When aqueous-phase, H2PO4⁻-mediated Si–N hydrolysis of the SiN_x cluster model Si(NH2)2(OH)-NHSiH3 (plus 3 explicit H2O, etchant conc. 1 M, proceeding associatively) is calculated with r²SCAN-D4/SMD//B3LYP-D4 (remark: this method missed its lab check), the Gibbs energy of the seventh transition state relative to the separated reactants (H transfer, 25 °C) is -16.5 kJ/mol, the Gibbs energy of the seventh intermediate relative to the separated reactants (adduct, 25 °C) is -25.7 kJ/mol, the Gibbs energy of the eighth transition state relative to the separated reactants (Si-N breaks, 25 °C) is -11.9 kJ/mol and the Gibbs energy of the product complex relative to the separated reactants (25 °C) is -68.7 kJ/mol.

When the H3O⁺-promoted hydrolysis of the Si–N bond of the Si3N4 model cluster Si(NH2)3-NHSiH3 in water (plus 3 explicit H2O, etchant conc. 1 M, proceeding associatively) is calculated with r²SCAN-D4/SMD//B3LYP-D4 (remark: this method missed its lab check), the Gibbs energy of the seventh transition state relative to the separated reactants (Si-N breaks, 25 °C) is -58.0 kJ/mol and the Gibbs energy of the product complex relative to the separated reactants (25 °C) is -120.3 kJ/mol.

We ran LC-ωPBE-D3(BJ)/SMD//B3LYP-D4 on the aqueous Si(CH3)(NH2)2-NHSiH3 + HF reaction (Si–N cleavage, SiCN cluster model) (plus 3 explicit H2O, etchant conc. 1 M, proceeding associatively) (remark: this method missed its lab check) and found that its Gibbs energy of the seventh transition state relative to the separated reactants (Si-N breaks, 25 °C) is -0.3 kJ/mol and its Gibbs energy of the product complex relative to the separated reactants (25 °C) is -63.9 kJ/mol.

We ran ωB97M-V/C-PCM//B3LYP-D4 on the aqueous cleavage of the Si-N bond of Si(NH2)F2-NH2 (a cluster model of silicon nitride) by water (helped by H3PO4) (3 further explicit waters, etchant at 1 mol/L, associative path) (remark: this method missed its lab check) and found that its Gibbs energy of the seventh transition state relative to the separated reactants (Si-N breaks, 25 °C) is -24.7 kJ/mol and its Gibbs energy of the product complex relative to the separated reactants (25 °C) is -84.4 kJ/mol.

We ran PBE0-D3(BJ)/SMD//B3LYP-D4 on the aqueous cleavage of the Si-N bond of Si(NH2)3-NH2 (a cluster model of silicon nitride) by water (helped by H2PO4⁻) (3 further explicit waters, etchant at 1 mol/L, associative path) (remark: this method missed its lab check) and found that its Gibbs energy of the seventh transition state relative to the separated reactants (Si-N breaks, 25 °C) is -24.1 kJ/mol and its Gibbs energy of the product complex relative to the separated reactants (25 °C) is -82.8 kJ/mol.